1. Sc4AlInSi4 (P4/m), +4.5% shear strain between [110] and [001]: PBEsol reflectivity at 589 nm 52.94 %, refractive index at 589 nm 3.998, k (589 nm) 3.000, refractive index at 193 nm 1.448, k (193 nm) 2.661
2. In$_2$Hf$_3$ (R-3m, No. 166): PBEsol reflectivity at 589 nm 50.96 %, refractive index at 589 nm 3.488, k (589 nm) 2.882, refractive index at 193 nm 1.311, k (193 nm) 2.247
3. H$_6$NiO$_3$F$_3$ (R3m, No. 160): PBEsol reflectivity at 589 nm 10.68 %, refractive index at 589 nm 1.931, k (589 nm) 0.238, refractive index at 193 nm 1.286, k (193 nm) 0.114
4. CrSn2O6 (P42/mnm), -2.4% uniaxial strain along [110], other dimensions held: PBEsol reflectivity at 589 nm 19.87 %, refractive index at 589 nm 2.506, k (589 nm) 0.467, refractive index at 193 nm 1.902, k (193 nm) 1.252